According to phonons alone in r2SCAN, at 300 K, ScNbB4 in Immm has a mean free path of conduction electrons at room temperature with the r2SCAN meta-GGA of 28.0 nm.